First-principles data

TaNi$_{2}$Al (space group Fm$\bar{3}$m)
functional: PBEsol+DMFT
largest paramagnetic-state d-shell local moment at long times: 0.058 μB
largest instantaneous d-shell moment m$_{inst}$: 1.018 μB
effective mass enhancement: 1.198

Sb2SSe2, sheet, two layers, parallel, Se over S
functional: r²SCAN+D4
valence band maximum below the vacuum level: 5.36 eV

UNi4Sn (space group F-43m)
functional: OFR2
average DOS within approximately ±0.4 eV of the Fermi level: 1.829 states/eV per atom

wurtzite magnesia (space group P6$_{3}$mc)
functional: rigid-ion Morse (force field)
arithmetic mean of the Voigt and Reuss shear moduli: 28.03 GPa
Young's modulus (Voigt–Reuss–Hill average): 77.79 GPa
elastic stiffness constant C$_{11}$: 171.6 GPa
elastic stiffness constant C$_{12}$: 116.5 GPa
elastic stiffness constant C$_{13}$: 103.4 GPa
elastic stiffness constant C$_{33}$: 109.0 GPa
measured: MgO (Fm-3m): shear modulus 128 GPa; MgO (NaCl type, Fm-3m): Young's modulus 310 GPa (polycrystal)